r²SCAN on r²SCAN+rVV10 geometries run on α-cristobalite SiO2(101) with 4.9 Q³ silanols/nm², Si atom (in C4H12NO3Si; bonded to O, N and C, and to O of the surface) of the adsorbed product of the step O-SiMe2(NMe2)* + O3 → O-SiMe(NMe2)(OOOMe)* (earlier: SiMe2(NMe2)2 binds at O-H and loses NMe2 as HNMe2), coverage 0.61 per nm² (remark: the product may have lower forms) finished: ground-state Bader charge of Si = 3.06 e, final-state partial charge on Si from Bader analysis, including the charge of the core hole = 2.85 e, Bader electrons gained by the adsorbate upon core-hole creation (overestimates the charge transfer) = 0.21